Simulation summary

With r2SCAN molecular dynamics, we obtain for the recoil ejection of HfCl from the surface of chlorinated monoclinic HfO2(-111) with 2.3 terminal Cl per nm² and 6.9 bridging Cl per nm² (collective outward surface-normal recoil of 22.87 eV on HfCl with its co-shared ligands, 4 Hf-O, 2 Hf-Cl and 2 Cl-Hf substrate bonds, Hf 2.16 Å below the highest atom, 1.31 nm² cell, 0 K, one trajectory, ejecta = kicked atoms and ligands that came along, less those that separated) (remark: may be off, as the trajectory didn't conserve energy well) an E_kin,n of the outgoing fragment at 113.14 fs of 2.53 eV, an E_kin,n of the outgoing fragment at 149.85 fs of 1.70 eV, an E_kin,n of the outgoing fragment at 191.74 fs of 1.64 eV, an E_kin,n of the outgoing fragment at 234.13 fs of 1.60 eV, an E_kin,n of the outgoing fragment at 273.16 fs of 2.14 eV and an E_kin,n of the outgoing fragment at 316.35 fs of 1.06 eV.